Simulation summary

* hydroxylated wurtzite ZnO(0001), with 5.6 bridging OH per nm², S atom (in SH; bonded to H, and to Zn of the surface; accepting an H bond from O) of reacted H2S (split into SH (on Zn) and H (on O)), coverage 0.92 per nm²: HSE06 ΔSCF on r2SCAN+rVV10 geometries (remark: its lab check passed, but had no case like this; the slab has an unscreened polarization field; the slab's own field lowers the top's lines by roughly 0.2 eV against the substrate's; other products may be lower) S 2p3/2 core ionization energy (relative to the vacuum level of the surface with no adsorbate, calibrated using one experimental peak) 165.30 eV
* the aqueous cleavage of the Si-N bond of Si(OH)2-NH in the ring Si(OH)2NH(SiH2NH) (a cluster model of silicon nitride) by water, 3 further explicit waters, in pure water, associative path: r2SCAN-D4/SMD//B3LYP-D4 (remark: this method missed its lab check; ωB97M-V's Si-N barriers are far below those from measured etch rates) overall free-energy barrier ΔG‡ (25 °C, largest climb from the reactants or any earlier minimum) 34.0 kJ/mol, lg(k/s⁻¹) per bond from Eyring theory in pure H2O at 25 °C 6.8
* amorphous SiO2 with 4.1 OH per nm², MoO2Cl2 adsorbed on a full inhibitor layer of ethanol (bound by EtOH + OH* → C2H5O* + H2O; 3.4 per nm²), less one molecule per cell,, 1.45 nm² cell: r2SCAN+rVV10 (remark: not checked against measurements; one patch of a glass that a learned potential made; the slab has a lower form) adsorption energy for molecular (undissociated) adsorption, negative if favourable -0.72 eV
* wurtzite AlN containing 16.7 at.% scandium relative to total cations, (0001) film at +3% biaxial strain, one quasi-random Al40Sc8N48 cell: DFT-PBEsol (remark: the same calculation in r2SCAN+rVV10 missed its lab check) ε_xx^∞ (x ⊥ c) 5.07, ε_∞,∥ 5.37